Computed values

α-RbN3 | r²SCAN | mean Bader basin volume (Rb): 26.5 Å³ | mean Bader basin volume (N): 16.0 Å³
B18 Ba2 La1 (P4/mmm) | r²SCAN | mean Bader basin volume (Ba): 21.6 Å³ | mean Bader basin volume (La): 20.1 Å³ | mean Bader basin volume (B): 9.0 Å³
MnF5 (Pbcm) | r2SCAN+U+rVV10 | mean Bader basin volume (Mn): 5.9 Å³ | mean Bader basin volume (F): 13.5 Å³
Ba1 F4 H2 O2 Te1 (Pmn21) | r²SCAN | mean Bader basin volume (Ba): 25.0 Å³ | mean Bader basin volume (H): 1.8 Å³ | mean Bader basin volume (Te): 14.5 Å³ | mean Bader basin volume (O): 14.3 Å³ | mean Bader basin volume (F): 16.0 Å³
Mo3 V1 (Fm-3m) | r²SCAN | mean Bader basin volume (V): 10.7 Å³ | mean Bader basin volume (Mo): 16.4 Å³
Fe1 In1 Ti2 (P4/mmm) | r²SCAN | mean Bader basin volume (Ti): 11.8 Å³ | mean Bader basin volume (Fe): 18.0 Å³ | mean Bader basin volume (In): 24.3 Å³
Ca1 Pt5 Sb2 (Immm) | r²SCAN | mean Bader basin volume (Ca): 14.0 Å³ | mean Bader basin volume (Pt): 21.1 Å³ | mean Bader basin volume (Sb): 18.6 Å³
Sb2 Sc1 Ti3 (I4mm) | r²SCAN | mean Bader basin volume (Sc): 12.2 Å³ | mean Bader basin volume (Ti): 14.2 Å³ | mean Bader basin volume (Sb): 32.8 Å³
Ga3 Pd3 Sc1 (R-3) | r²SCAN | mean Bader basin volume (Sc): 10.8 Å³ | mean Bader basin volume (Pd): 19.5 Å³ | mean Bader basin volume (Ga): 15.4 Å³
Ag4 F8 Li1 Na3 (C2/m) | r²SCAN | mean Bader basin volume (Na): 7.4 Å³ | mean Bader basin volume (Li): 3.3 Å³ | mean Bader basin volume (Ag): 17.4 Å³ | mean Bader basin volume (F): 13.6 Å³
cubic perovskite GdAlO3 | r²SCAN | mean Bader basin volume (Gd): 13.9 Å³ | mean Bader basin volume (Al): 2.9 Å³ | mean Bader basin volume (O): 11.4 Å³
C5 Hf8 (R-3m) | r²SCAN | mean Bader basin volume (Hf): 15.8 Å³ | mean Bader basin volume (C): 14.3 Å³
In1 O6 Pu1 Rh1 (P-31c) | r2SCAN+U | mean Bader basin volume (In): 11.8 Å³ | mean Bader basin volume (Rh): 11.2 Å³ | mean Bader basin volume (Pu): 14.0 Å³ | mean Bader basin volume (O): 12.5 Å³
As1 Fe1 Hf1 (Pnma) | r²SCAN | mean Bader basin volume (Hf): 14.1 Å³ | mean Bader basin volume (Fe): 12.9 Å³ | mean Bader basin volume (As): 19.6 Å³
Ti2MoPt (Fm-3m) | r²SCAN | mean Bader basin volume (Ti): 9.5 Å³ | mean Bader basin volume (Mo): 18.8 Å³ | mean Bader basin volume (Pt): 23.5 Å³
Ac1 La2 Rb3 Se6 (C2/m) | r2SCAN+rVV10 | mean Bader basin volume (Rb): 29.4 Å³ | mean Bader basin volume (La): 22.6 Å³ | mean Bader basin volume (Ac): 26.1 Å³ | mean Bader basin volume (Se): 42.2 Å³